Calculated properties

Crystal & System & Method & Remark & Result \\
\hline
SiOCH model surface of methylated a-SiO$_2$ (2.8 Si-CH$_3$/nm², 1.4 OH/nm²) & reaction O-H* + Ru(EtCp)2 → O-Ru(EtCp)* + EtCpH (Ru(EtCp)2 = bis(ethylcyclopentadienyl)ruthenium) at a full inhibitor layer of (tert-butyl)(dimethylamino)dimethylsilane (bound by SiMe2(tBu)(NMe2) + H* → SiC6H15* + C2H7N; 0.7 per nm²), 1.45 nm² cell & optB88-vdW//r2SCAN+rVV10 & not checked against measurements; one patch of a glass that a learned potential made; the slab may have a lower form & apparent activation energy relative to the separated reactants 1.35 eV; E$_a$ from the adsorbed state 2.44 eV; ΔE$_{TS}$ = E$_{TS}$(with inhibitor) − E$_{TS}$(without inhibitor), best site on each surface 0.54 eV; ΔE, separated reactants → adsorbed products 0.54 eV; overall reaction energy, separated reactants to separated products 2.09 eV \\
bare Ru(0001) surface & reaction Ru(dmbd)(CO)3 → Ru(dmbd)(CO)3* (between the inhibitors; Ru(dmbd)(CO)3 = tricarbonyl(2,3-dimethylbutadiene)ruthenium) at a full inhibitor layer of acetylacetone (enol) (bound by Hacac → C5H7O2* + ½ H2; 2.5 per nm²), less one molecule per cell,, 1.57 nm² cell & optB88-vdW//r2SCAN+rVV10 & not checked against measurements; the top may be a constrained point on the way into the layer & apparent activation energy relative to the separated reactants -0.39 eV; E$_a$ from the adsorbed state 0.51 eV \\
OH-terminated amorphous Al$_2$O$_3$ (7.2 OH nm⁻²) & reaction [C2H5O]* + Hf(NMe2)4 → NMe2* + [C2H5O]Hf(NMe2)3 (Hf(NMe2)4 = tetrakis(dimethylamido)hafnium) at a full inhibitor layer of ethanol (bound by EtOH + OH* → C2H5O* + H2O; 5.4 per nm²), less one molecule per cell,, 1.11 nm² cell & ωB97M-V//r2SCAN+rVV10 & not checked against measurements; from a constrained structure, not a true saddle; one patch of a glass that a learned potential made; the slab has a lower form & apparent activation energy relative to the separated reactants 0.07 eV; E$_a$ from the adsorbed state 1.06 eV \\
a-Si$_3$N$_4$ slab terminated by NH$_2$ (4.3 nm⁻²) and NH (4.3 nm⁻²) & reaction N-H* + MoCl5 → N-MoCl4* + HCl at a full inhibitor layer of acetylacetone (enol) (bound by Hacac + NH2* → C5H7O2* + NH3; 3.4 per nm²), less one molecule per cell,, 1.16 nm² cell & rev-vdW-DF2//r2SCAN+rVV10 & not checked against measurements; from a constrained structure, not a true saddle; its edge-sharing tetrahedra may be unusually reactive; one patch of a glass that a learned potential made; the slab has a lower form; the true top may be higher & apparent activation energy relative to the separated reactants 0.40 eV; E$_a$ from the adsorbed state 1.77 eV; ΔE$_{TS}$ = E$_{TS}$(with inhibitor) − E$_{TS}$(without inhibitor), best site on each surface 1.23 eV \\
bare W(110) surface & reaction HfCp(NMe2)3 → Hf(C5H5)(NMe2)2* + NMe2* (HfCp(NMe2)3 = (cyclopentadienyl)tris(dimethylamido)hafnium) at a full inhibitor layer of acetylacetone (enol) (bound by Hacac → C5H7O2* + ½ H2; 2.7 per nm²), 1.48 nm² cell & r2SCAN+rVV10 & not checked against measurements; from a constrained structure, not a true saddle & apparent activation energy relative to the separated reactants 5.56 eV; E$_a$ from the adsorbed state 6.37 eV; ΔE$_{TS}$ = E$_{TS}$(with inhibitor) − E$_{TS}$(without inhibitor), best site on each surface 8.52 eV \\
bare Cu(111) & reaction HfCl4 → HfCl3* + Cl* at a full inhibitor layer of butyl(dimethylamino)dimethylsilane (bound by SiMe2(nBu)(NMe2) → SiC8H20N* + ½ H2; 1.3 per nm²), 1.48 nm² cell & rev-vdW-DF2//r2SCAN+rVV10 & not checked against measurements; the top may be a constrained point on the way into the layer & apparent activation energy relative to the separated reactants -0.42 eV; ΔE$_{TS}$ = E$_{TS}$(with inhibitor) − E$_{TS}$(without inhibitor), best site on each surface 0.22 eV \\
bare amorphous HfO2 & reaction Hf(NMe2)4 → Hf(NMe2)3* + NMe2* (Hf(NMe2)4 = tetrakis(dimethylamido)hafnium), 1.19 nm² cell & r2SCAN+rVV10 & this method missed its lab check on barriers; one patch of a glass that a learned potential made; other bonds change too & apparent activation energy relative to the separated reactants -3.49 eV \\